Crystal & Case & Method & Remark & Result \\
\hline
non-crystalline SiO₂ with 4.1 surface OH groups per square nanometer & reaction O-[C6H15Si]* + HfCl4 → O-HfCl3* + [C6H15Si]Cl at a full inhibitor layer of (tert-butyl)(dimethylamino)dimethylsilane (bound by SiMe2(tBu)(NMe2) + H* → SiC6H15* + C2H7N; 2.1 per nm²), 1.45 nm² periodic slab model & ωB97M-V//r2SCAN+rVV10 & not checked against measurements; one patch of a glass that a learned potential made; the slab has a lower form & apparent activation energy relative to the separated reactants 1.30 eV; E_a from the adsorbed state 2.25 eV; final-state energy with products adsorbed, relative to reactants at infinite separation -0.43 eV; reaction energy from the separated reactants to the separated products -0.09 eV \\
clean W(110) surface & reaction MoOF4 → MoOF4* (between the inhibitors) at a full inhibitor layer of butanethiol (bound by BuSH → C4H9S* + ½ H2; 6.1 per nm²), less one molecule per cell,, 10 Pa gas pressure, 1.48 nm² cell & transition-state theory on rev-vdW-DF2//r2SCAN+rVV10 & not checked against measurements; from a constrained structure, not a true saddle; the adsorbed precursor is ionized, so this holds only at about one per cell; the reference layer relaxed to a lower form; the top may be a constrained point on the way into the layer; with estimated vibrations & base-10 logarithm of the per-site net rate in s⁻¹ at 250 °C, assuming no competing reactions 4.2; base-10 logarithm of the per-site net rate in s⁻¹ at 400 °C, assuming no competing reactions 3.1; base-10 logarithm of the per-site net rate in s⁻¹ at 550 °C, assuming no competing reactions 0.1 \\
OH-terminated monoclinic HfO₂(1̄11) (2.3 terminal and 2.3 bridging OH nm⁻²) & reaction O-H* + MoO2Cl2 → O-MoO2Cl* + HCl at a full inhibitor layer of (dimethylamino)trimethylsilane (bound by SiMe3(NMe2) + H* → SiC3H9* + C2H7N; 3.1 per nm²), less one molecule per cell,, 1.31 nm² periodic slab model & r2SCAN+rVV10 & the reference layer relaxed to a lower form & QTAIM charge of the reacting O atom at the transition state -1.28 e; QTAIM charge of the reacting H atom at the transition state 0.45 e; QTAIM charge of the reacting Mo atom at the transition state 2.63 e; QTAIM charge of the reacting Cl atom at the transition state -0.52 e \\
TiN(100) (clean surface) & reaction Ru(tmm)(CO)3 → Ru(tmm)(CO)2* + CO* (Ru(tmm)(CO)3 = tricarbonyl(trimethylenemethane)ruthenium) at a full inhibitor layer of 1,2-ethanedithiol (bound by ethanedithiol → C2H5S2* + ½ H2; 3.4 per nm²), less one molecule per cell,, 1.78 nm² periodic slab model & rev-vdW-DF2//r2SCAN+rVV10 & not checked against measurements; from a constrained structure, not a true saddle; its electronic state is in doubt; the reference layer relaxed to a lower form; the top may be a constrained point on the way into the layer & apparent activation energy relative to the separated reactants 0.56 eV; E_a from the adsorbed state 1.28 eV; increase in TS energy caused by the inhibitor, relative to the uninhibited surface, each at its best site 0.86 eV \\